| compound | space group | system | theory | remark | E<sub>f</sub> [eV] |
|---|---|---|---|---|---|
| triclinic Ca<sub>3</sub>Au<sub>8</sub>Si<sub>3</sub> (calcium gold silicide) | P-1 | neutral Si-on-Au antisite defect (site 4 of 4), 28-atom simulation cell, with respect to the elemental phases | r²SCAN | doubtful: it includes the strain energy of another functional's geometry | 1.0 |